{"formula": "ZrTi3Cr2N6", "sg": "P2/m", "case": "C substituting for N (next to 4 Cr and 2 Ti), 16.7% C", "xc": "LDA", "near-Fermi-level density of states (DOS, window half-width ≈ 0.4 eV) [states/eV per atom]": 0.531, "spin polarization around the Fermi energy [%]": 16.85, "total spin magnetic moment of the cell [Bohr magnetons]": 3.337, "largest atomic spin magnetic moment [Bohr magnetons]": 1.544}
{"formula": "HfWN", "sg": "No. 157", "case": "neutral v_N (site 1 of 2), 27-atom cell", "xc": "rev-vdW-DF2", "near-Fermi-level density of states (DOS, window half-width ≈ 0.4 eV) [states/eV per atom]": 0.413}
{"formula": "β-lithium aluminide", "sg": "No. 227", "xc": "PBE+D3", "near-Fermi-level density of states (DOS, window half-width ≈ 0.4 eV) [states/eV per atom]": 0.174}
{"formula": "Nb4VC2N3", "sg": "No. 187", "case": "Ti_V, 1 in 4", "xc": "TPSS", "near-Fermi-level density of states (DOS, window half-width ≈ 0.4 eV) [states/eV per atom]": 0.489, "total spin magnetic moment of the cell [Bohr magnetons]": 0.041, "largest atomic spin magnetic moment [Bohr magnetons]": 0.008}
{"formula": "RhPt3", "sg": "No. 221", "xc": "GGA-PBEsol", "near-Fermi-level density of states (DOS, window half-width ≈ 0.4 eV) [states/eV per atom]": 1.570, "direction-averaged ωp [eV]": 8.292, "(ρλ)_avg over directions [10⁻¹⁶ Ω m²]": 3.534, "mixing energy relative to Pt and Rh in the Fm-3m structure [meV/atom]": -8.453}
{"formula": "Ag7Au5In2Sn2", "sg": "No. 121", "xc": "GGA-PBEsol", "near-Fermi-level density of states (DOS, window half-width ≈ 0.4 eV) [states/eV per atom]": 0.304, "energy of mixing ΔE_mix (reference states: Ag6InSn and Au6InSn, both in space group P4/mmm) [meV/atom]": -34.54}
{"formula": "ZrTi3Si8", "sg": "No. 38", "case": "neutral Ti_Si (next to 4 Si, 2 Ti and 2 Zr), 36-atom cell", "xc": "r²SCAN", "near-Fermi-level density of states (DOS, window half-width ≈ 0.4 eV) [states/eV per atom]": 0.352}
{"formula": "PdSe2", "sg": "Pbca", "case": "neutral Se interstitial, 24-atom cell", "xc": "rev-vdW-DF2", "near-Fermi-level density of states (DOS, window half-width ≈ 0.4 eV) [states/eV per atom]": 0.523}
{"formula": "HfMnCoNi", "sg": "F-43m", "case": "Fe substituting for Co, 12.5% Fe", "xc": "LDA", "near-Fermi-level density of states (DOS, window half-width ≈ 0.4 eV) [states/eV per atom]": 0.926, "spin polarization around the Fermi energy [%]": -20.61, "total spin magnetic moment of the cell [Bohr magnetons]": 31.23, "largest atomic spin magnetic moment [Bohr magnetons]": 2.930}
{"formula": "Ti2CN", "sg": "No. 166", "case": "W_Ti (next to 6 N), 25% W", "xc": "vdW-DF-cx", "near-Fermi-level density of states (DOS, window half-width ≈ 0.4 eV) [states/eV per atom]": 0.340}
{"formula": "Ni4AuCuSn2", "sg": "No. 166", "case": "Co_Ni (next to 3 Au, 1 Cu, 6 Ni and 4 Sn), 6.25% Co", "xc": "r2SCAN+rVV10", "near-Fermi-level density of states (DOS, window half-width ≈ 0.4 eV) [states/eV per atom]": 0.555}
{"formula": "Mn2PtNi5", "sg": "No. 123", "case": "neutral v_Pt, 32-atom cell", "xc": "GGA-PBEsol", "remark": "doubtful", "near-Fermi-level density of states (DOS, window half-width ≈ 0.4 eV) [states/eV per atom]": 1.056, "spin polarization around the Fermi energy [%]": 12.31}
{"formula": "WIr3O8", "sg": "R-3", "xc": "r²SCAN", "near-Fermi-level density of states (DOS, window half-width ≈ 0.4 eV) [states/eV per atom]": 0.296}
{"formula": "TaVSn2S8", "case": "ultrathin sheet", "xc": "GGA-PBEsol", "near-Fermi-level density of states (DOS, window half-width ≈ 0.4 eV) [states/eV per atom]": 0.343, "spin polarization around the Fermi energy [%]": 50.36, "largest atomic spin magnetic moment [Bohr magnetons]": 1.139, "mixing energy relative to isostructural VSnS4 and TaSnS4 sheets [meV/atom]": -11.83}
{"formula": "Ti2SnS3Se3", "case": "ultrathin sheet", "xc": "LDA (VWN)", "near-Fermi-level density of states (DOS, window half-width ≈ 0.4 eV) [states/eV per atom]": 0.308}
{"formula": "PaPt3", "sg": "No. 194", "xc": "GGA-PBEsol", "near-Fermi-level density of states (DOS, window half-width ≈ 0.4 eV) [states/eV per atom]": 0.564}
{"formula": "Si2CGe", "sg": "No. 115", "case": "Al_Si (next to 4 C), 6.25% Al", "xc": "LDA", "near-Fermi-level density of states (DOS, window half-width ≈ 0.4 eV) [states/eV per atom]": 0.123}
{"formula": "TaW2N3", "sg": "No. 155", "case": "Ti_Ta, under +2% of biaxial strain in the (0001) plane, 1 in 4", "xc": "r²SCAN", "near-Fermi-level density of states (DOS, window half-width ≈ 0.4 eV) [states/eV per atom]": 0.431}
{"formula": "Co8Si3Ge", "sg": "No. 6", "case": "neutral N_i, 24-atom cell", "xc": "GGA-PBE", "near-Fermi-level density of states (DOS, window half-width ≈ 0.4 eV) [states/eV per atom]": 0.881, "spin polarization around the Fermi energy [%]": -16.65, "total spin magnetic moment of the cell [Bohr magnetons]": 7.079, "largest atomic spin magnetic moment [Bohr magnetons]": 0.662}
{"formula": "ThScAs2", "sg": "No. 123", "xc": "r²SCAN", "remark": "doubtful", "near-Fermi-level density of states (DOS, window half-width ≈ 0.4 eV) [states/eV per atom]": 0.463}
{"formula": "SnGe3", "sg": "I-42d", "xc": "GGA-PBEsol", "near-Fermi-level density of states (DOS, window half-width ≈ 0.4 eV) [states/eV per atom]": 0.434}
{"formula": "V5B2Si T2 phase", "xc": "GGA-PBEsol", "near-Fermi-level density of states (DOS, window half-width ≈ 0.4 eV) [states/eV per atom]": 0.472}
{"formula": "GeCSi6", "sg": "Cm", "xc": "GGA-PBEsol", "near-Fermi-level density of states (DOS, window half-width ≈ 0.4 eV) [states/eV per atom]": 0.114, "energy of mixing ΔE_mix (reference states: GeSi3 and CSi3, both in space group Cm) [meV/atom]": 123.7}
{"formula": "Ni3Ru5Ge2Si2", "sg": "Pm", "xc": "LDA", "near-Fermi-level density of states (DOS, window half-width ≈ 0.4 eV) [states/eV per atom]": 0.794}